[RPBE on rescaled r2SCAN geometries] CoTi (Pm-3m), migration of the carbon interstitial (remark: not checked against measurements; run without spin, though r2SCAN and PBEsol would make the crystal ferromagnetic; the whole cell distorts at a saddle, so it may depend much on the cell's size; reaching this path from the most stable site may cost more): migration energy for three-dimensional diffusion excluding zero-point energy = 1.81 eV, ZPE-corrected 3D migration barrier (ZPE from r2SCAN) = 1.76 eV
[r2SCAN+rVV10 on rescaled r2SCAN geometries] niobium trialuminide (NbAl3) (I4/mmm), migration of the sulfur interstitial (remark: not checked against measurements; reaching this path from the most stable site may cost more): migration energy for three-dimensional diffusion excluding zero-point energy = 1.18 eV, ZPE-corrected 3D migration barrier (ZPE from r2SCAN) = 1.15 eV
[r2SCAN meta-GGA] zirconium (Zr) (P63/mmc), migration of the carbon interstitial (remark: this method missed its lab check on diffusivities): migration energy for three-dimensional diffusion excluding zero-point energy = 2.40 eV, 3D migration energy barrier Em with zero-point correction = 2.37 eV
[r2SCAN meta-GGA] NbC (Fm-3m), F migration by the interstitial mechanism, at rest F takes a site of C and pushes that atom out (remark: not checked against measurements): migration energy for three-dimensional diffusion excluding zero-point energy = 2.11 eV, 3D migration energy barrier Em with zero-point correction = 2.12 eV